Task: estimate the r2SCAN meta-GGA result for Sn on In's site next to a vacancy of Ga in InGaZnO4 (P2/m) (an ordered alloy) (remark: v_Ga can rearrange into a lower defect).
Answer: binding energy of the complex (Sn_In[+] + Vac_Ga[3−] -> (Sn_In-Vac_Ga)[2−], energy released on pairing) 1.04 eV

Q: What does r2SCAN meta-GGA give for a (011) slab of LaZn2GaAl (Imm2, no. 44) (La-terminated, with Al beneath)?
A: The workfunction is 2.29 eV.

Q: What does r2SCAN+rVV10 give for the (001) surface of AgGaTe2 (I-42d) (ending in half a plane of Te over AgGa)?
A: The surface formation energy is 0.62 J/m².

Task: estimate the r2SCAN meta-GGA result for a (102) slab of TmCuAs2 (P4/nmm, no. 129) (CuAs-terminated, with Tm beneath).
Answer: mean tensile surface stress (τ11 + τ22)/2 0.1 N/m

Task: estimate the r2SCAN meta-GGA result for a (10-10) slab of BaSr2MgSi2O8 (P-3m1, no. 164) (terminated by a half layer of BaMg, with 2 O and SrSiO2 beneath).
Answer: surface formation energy 1.21 J/m²

Task: estimate the r2SCAN with HSE06 band edges result for the Zr self-interstitial in Lu2ZrO5 (Cmcm, no. 63) (remark: further charges may be stable).
Answer: (0/−) defect level above the top of the valence band 5.30 eV, (0/−) defect level below the bottom of the conduction band 0.50 eV, (−/2−) defect level above the top of the valence band 5.52 eV and (−/2−) defect level below the bottom of the conduction band 0.28 eV

Q: What does r2SCAN meta-GGA give for a self-trapped electron in SrAl2GeO6 (C2/c)?
A: The self-trapping energy is 0.81 eV, the energy level below the conduction band minimum is 3.00 eV, the lattice distortion energy is 2.19 eV and the hopping barrier is 0.81 eV.

Task: estimate the r2SCAN meta-GGA result for a (110) slab of LaRhSi (P213, no. 198) (La-terminated, with LaRhSi beneath).
Answer: mean tensile surface stress (τ11 + τ22)/2 1.0 N/m

Task: estimate the HSE06 hybrid DFT result for F replacing O in BaGeTeO6 (P312, no. 149) (remark: further charges may be stable).
Answer: (+/−) defect level above the top of the valence band 3.74 eV and (+/−) defect level below the bottom of the conduction band 1.28 eV

Q: What does r2SCAN meta-GGA give for a (103) slab of ZrMnSi2 (Immm, no. 71) (terminated by a half layer of ZrSi2, with a half layer of Mn, a half layer of ZrSi2 and 2 Si beneath)?
A: The outward relaxation of surface Zr atoms relative to the slab center is -0.07 Å and the outward relaxation of surface Si atoms relative to the slab center is 0.03 Å.

Task: estimate the r2SCAN+rVV10 result for a (001) slab of CuIn2AsSe2 (I-4m2, no. 119) (terminated by a half layer of Cu, with Se beneath).
Answer: outward relaxation of surface Cu atoms relative to the slab center -1.18 Å

Q: What does r2SCAN meta-GGA give for a (0001) slab of LaIr5 (P6/mmm, no. 191) (terminated by a half layer of LaIr2, with 3 Ir beneath)?
A: The mean tensile surface stress (τ11 + τ22)/2 is 3.3 N/m.

Task: estimate the r2SCAN+rVV10 with HSE06 band edges result for an As antisite on the Al site in InAl2As3 (Cc, no. 9) (site 4a at 0.0 0.42 1).
Answer: emission linewidth at room temperature for hole capture by the 0 charge state 0.21 eV

Task: estimate the r2SCAN meta-GGA result for a (100) slab of TbCu4Ag (F-43m, no. 216) (terminated by a half layer of Ag, with 2 Cu beneath).
Answer: mean tensile surface stress (τ11 + τ22)/2 0.8 N/m

Task: estimate the r2SCAN meta-GGA result for a (001) slab of tetragonal Ruddlesden-Popper Sr3Hf2O7 (I4/mmm, no. 139) (O-terminated, with Sr beneath).
Answer: outward relaxation of surface O atoms relative to the slab center -0.01 Å

Q: What does r2SCAN meta-GGA give for a (10-10) slab of La5Ge3 (P63/mcm, no. 193) (La-terminated, with La and Ge beneath)?
A: The workfunction is 2.81 eV.

Task: estimate the r2SCAN meta-GGA result for the complex formed by the C self-interstitial and a Si antisite on the C site in 4H-SiC (P63mc, no. 186) (remark: Si_C–C_i(+4) has rearranged away from the named sites; Si_C–C_i(+4) may not be converged; Si_C–C_i(+2) has rearranged away from the named sites).
Answer: (4+/2+) defect level above the top of the valence band 0.75 eV

Q: What does HSE06 hybrid DFT give for a (211) slab of MgAs2 (I4122, no. 98) (terminated by a half layer of As, with MgAs beneath, from the bulk band edges)?
A: The EA is 3.78 eV.

Task: estimate the r2SCAN+rVV10 result for a random alloy of GaSe0.375S0.625 (P63/mmc).
Answer: mixing enthalpy ΔH_mix 4.5 meV per atom, Ω (regular solution model) 0.039 eV per shared site, ρ 4.35 g/cm³ and relative volume deviation from Vegard's law 0.4 %

Task: estimate the PBE0 result for the complex formed by Ca replacing Hf and C replacing O in baddeleyite-type HfO2.
Answer: (0/−) defect level above the top of the valence band 3.84 eV, (−/3−) defect level above the top of the valence band 4.14 eV and (3−/4−) defect level above the top of the valence band 4.48 eV

Task: estimate the r2SCAN+rVV10 result for a (101) slab of AgIn3As2Se2 (P-4m2, no. 115) (As-terminated, with In, As and In beneath).
Answer: workfunction 5.77 eV

Task: estimate the r2SCAN with HSE06 band edges result for a vacant Ge site in GeSiS4 (I-4, no. 82) (in the growth that favours it most) (remark: further charges may be stable).
Answer: formation energy ΔEf with the Fermi level at the center of the bandgap 2.29 eV

Q: What does DD-RSH-CAM give for Fe replacing Li in Li4SeO5 (C2/c, no. 15) (site 8f at 0.2 0.34 0.15)?
A: The (2+/+) defect level above the top of the valence band is 3.90 eV, the (2+/+) defect level below the bottom of the conduction band is 3.60 eV, the (+/0) defect level above the top of the valence band is 5.53 eV and the (+/0) defect level below the bottom of the conduction band is 1.96 eV.

Q: What does HSE06 hybrid DFT give for a (010) slab of Ag2W2O7 (P-1, no. 2) (terminated by a half layer of O, with O beneath, from the bulk band edges)?
A: The EA is 5.46 eV.

Task: estimate the r2SCAN meta-GGA result for a (0001) slab of K8Na3Tl13 (R-3m, no. 166) (terminated by a half layer of Na, with 3 Tl beneath).
Answer: surface formation energy 0.33 J/m²

Q: What does r2SCAN with HSE06 band edges give for K replacing Ba in Ba3W2O9 (R-3c, no. 167)?
A: The PL FWHM (300 K, electron capture, initial charge 0) is 0.72 eV.

Task: estimate the r2SCAN+rVV10 with HSE06 band edges result for In vacancy in AgCdInSe3 (Cm) (remark: further charges may be stable).
Answer: no. of unpaired e⁻ (charge +1) 0.00, no. of unpaired e⁻ (charge -1) 0.00 and no. of unpaired e⁻ (charge -2) 1

Task: estimate the r2SCAN meta-GGA result for a chemically disordered alloy of Co2Mn0.75Ta0.25Al (Fm-3m, no. 225).
Answer: V/N 11.8 Å³/atom

Task: estimate the HSE06 hybrid DFT result for a chemically disordered alloy of Sc2Te1.5S1.5 (Fddd, no. 70).
Answer: theoretical band gap 0.90 eV

Task: estimate the r2SCAN meta-GGA result for the (111) surface of EuPt2 (Fd-3m) (ending in half a plane of Pt over Eu).
Answer: workfunction 2.91 eV

Q: What does r2SCAN+U give for a chemically disordered alloy of GdTi0.625Al0.375O3 (Pnma, no. 62)?
A: The average magnitude of the local Gd spin moment (atomic spheres) is 6.84 μB and the average magnitude of the local Ti spin moment (atomic spheres) is 0.65 μB.

Q: What does r2SCAN+U give for a (010) slab of double perovskite Ca2NiWO6 (O-terminated, with O beneath, from the bulk band edges)?
A: The VBM depth below vacuum is 6.83 eV.